Computed values

rhombohedral lanthanum gallate, substitutional Br impurity at the O site (BrO), substituted fraction x = 1/18 / r²SCAN (remark: doubtful: it relaxed to a cell whose proportions differ from the given one's by over 8%) / substitution energy 6.42 eV
trigonal Y2HfN3 in P-3m1, #164, substitutional Zr impurity at the Hf site (ZrHf), substituted fraction x = 1/4 / PBEsol / substitution energy 0.01 eV
monoclinic Li2YScSe4 in P2/m, #10, substitutional Hf impurity at the Sc site (HfSc), substituted fraction x = 1/4 / PBEsol / substitution energy 1.31 eV
NaInP in C2/m, Pb substituting for P, 1 in 12 / HSE06 / substitution energy 1.65 eV